Computed values

compound  symmetry  functional  remark  result  measured
lutetium orthotantalate  P2/c  PBE  doubtful: this method may have relaxed the cell to another structure than the given one  shortest O–neighbor distance in the first coordination shell 1.902 Å; maximum distance from O to its first-shell neighbors 2.187 Å  -
Sc2GaAlO6  Cm  mBJ  doubtful  effective mass of electrons 1.26 m₀  -
TaNbCN  P4/mmm  MACE-MPA-0 (machine-learned potential)  -  E_form -0.76 eV per atom  -
lanthanum hexaboride  Pm-3m  PBEsol  without LO-TO splitting  maximum zone-center phonon frequency (no LO-TO splitting) 1286 cm-1  highest zone-centre phonon = 1256 cm⁻¹ (single crystal, A1g mode, highest of the Raman-active modes, Raman scattering)